Q: What does r²SCAN+rVV10 give for Pca2₁ ZrO2 with 3.12% Ba on cation sites, compensated by vacancies on 1.56% of O sites ((001)-oriented film at +2% epitaxial strain, biaxial, one Zr31BaO63 special quasirandom structure, uniform switching through the t-phase) (remark: the tetragonal structure is no minimum here, so the path may pass by others)?
A: The mean anion shift relative to the cation sublattice is 0.462 Å and the path-averaged effective charge of an anion is -1.89 e.

Q: What does PBE0-D3(BJ) on r²SCAN+rVV10 geometries give for the reaction Ca-O + H2O → Ca-OH + H-O of one molecule with one Ca-O bond in amorphous CaMgSi2O6 network (at one 2.45 Å bond picked for a low transition state and for a low product, with the attacked Ca bonded to 5 O, and the leaving O to 1 Si, 1 Mg and 1 Ca at angles of 98° and 137° to the bond) (remark: the same calculation in r2SCAN+rVV10 missed its lab check on reaction energies; a learned potential made the glass; other bonds change too; the search is unsure in glasses with a metal)?
A: The product-state energy with the free molecule plus empty glass as the zero of energy (negative = more stable) is -1.07 eV.

Q: What does r2SCAN meta-GGA give for an O atom (bonded to 1 Ga and 2 Zn; to 1 In, 1 Ga and 2 Zn without the defect; 2.66 Å from the defect) at an O vacancy holding one H (charge +1; as H on metal; the missing O was bonded to 1 Ga and 2 Zn; nearest metals Ga at 1.7 Å, Zn at 2.0 Å, Ga at 3.0 Å, Zn at 3.1 Å and Ga at 3.7 Å) in low-density a-InGaZnO4 (ρ = 5.53 g/cm³) (remark: not checked against measurements; a learned potential made the glass; without the cell's charged background, about 0.2 eV higher per unit of positive charge; with the core hole its sign may differ)?
A: The initial-state contribution to the O 1s binding energy shift from the average over O atoms in the defect-free film is -0.23 eV and the initial-state O 1s core-level shift (CLS) from the same atom's binding energy in the pristine structure is -0.21 eV.

Q: What does ωB97M-V/SMD//B3LYP-D4 give for the fifth intermediate in the aqueous cleavage of the Si-N bond of Si(OSiH3)2(NH2)-NHSiH3 (a cluster model of silicon oxynitride) by water (helped by H3PO4) (3 further explicit waters, etchant at 1 mol/L, associative path; at this point: adduct)?
A: The Wiberg bond index of the Si–N bond to the leaving group is 0.44, the IAO charge on the central Si atom is 1.84 e and the intrinsic atomic orbital (IAO) charge of the departing nitrogen is -0.93 e.